r²SCAN gives the Va_S^{×} defect in NiCo4VS8 [R3m] (Wyckoff position 9b (0.18, 0.82, 0.2), in the S-rich limit) a unrelaxed formation energy of 3.03 eV and a change of net moment of 0.0 μB.